DFT results

Ba-Pd-Hg compound BaPdHg (P6₃/mmc) by PBEsol => room-temperature resistivity 22.4 uOhm cm
SrPd2Cd2 (I4/mmm) by r²SCAN => room-temperature resistivity 8.5 uOhm cm
Sr-Ag compound SrAg₂ (Imma) by PBEsol => room-temperature resistivity 9.4 uOhm cm
potassium copper selenide KCu₆Se₅ (P-4m2) by r²SCAN => room-temperature resistivity 62.0 uOhm cm
tetragonal GeP by PBEsol => room-temperature resistivity 5.5 uOhm cm
Sc-Hf-Zr compound ScHfZr₂ (P-6m2) by PBEsol => room-temperature resistivity 69.9 uOhm cm
actinium indium nitride Ac₃InN (Pm-3m) by PBEsol => room-temperature resistivity 35.4 uOhm cm
Sc2RuIn (P4/mmm) by r²SCAN => room-temperature resistivity 13.5 uOhm cm
PSbZr₂ (P6₃/mmc) by r²SCAN => room-temperature resistivity 30.2 uOhm cm
1T-PtTe₂ by r²SCAN => room-temperature resistivity 33.3 uOhm cm
CoGe₂LaSi (I4mm) by r²SCAN => room-temperature resistivity 22.0 uOhm cm
TiSnS2 (R-3m) by PBEsol => room-temperature resistivity 30.7 uOhm cm
Hf-Nb-Mo compound HfNbMo₄ (P4/mmm) by r²SCAN => room-temperature resistivity 6.5 uOhm cm
lanthanum yttrium actinium antimonide LaYAc₂Sb₂ (P-4m2) by r²SCAN => room-temperature resistivity 136.0 uOhm cm
potassium hafnium phosphide KHf₃P₄ (R-3m) by PBEsol => room-temperature resistivity 70.8 uOhm cm
Ti2SiH (I4/mcm) by r²SCAN => room-temperature resistivity 33.4 uOhm cm
calcium nickel rhodium hydride Ca₂NiRhH₆ (Fm-3m) by r²SCAN => room-temperature resistivity 3.2 uOhm cm
Li-Pt compound LiPt (P6₃/mmc) by PBEsol => room-temperature resistivity 4.4 uOhm cm
SrPtGa3 (Cmcm) by r²SCAN => room-temperature resistivity 23.7 uOhm cm
scandium titanium nitride ScTi₂N₃ (I4/mmm) by r²SCAN => room-temperature resistivity 29.2 uOhm cm
Sr-Cu-Sn compound SrCu₂Sn₂ (C2/m) by r²SCAN => room-temperature resistivity 19.2 uOhm cm
TaH (P3121) by PBEsol => room-temperature resistivity 12.3 uOhm cm
titanium zinc boride Ti₃ZnB₄ (P-6m2) by PBEsol => room-temperature resistivity 26.0 uOhm cm
SrYNi2P2 (P63/mmc) by r²SCAN => room-temperature resistivity 19.0 uOhm cm
Ba-Zn-In-Pb compound BaZnInPb₂ (I4mm) by r²SCAN => room-temperature resistivity 16.4 uOhm cm
Rh2BeZn (P4/mmm) by PBEsol => room-temperature resistivity 8.3 uOhm cm
Li-Pt-Zn compound LiPt₂Zn (Fm-3m) by PBEsol => room-temperature resistivity 3.9 uOhm cm
Th-Ir-Al compound ThIrAl (P-62m) by PBEsol => room-temperature resistivity 41.1 uOhm cm
palladium thallium phosphide Pd₅TlP (P4/mmm) by r²SCAN => room-temperature resistivity 13.8 uOhm cm
Hf3AlB4 (P-6m2) by r²SCAN => room-temperature resistivity 19.3 uOhm cm
B₂PTiV (P3m1) by r²SCAN => room-temperature resistivity 26.6 uOhm cm
Ba-Pt-Al compound BaPt₂Al₂ (I4/mmm) by r²SCAN => room-temperature resistivity 15.0 uOhm cm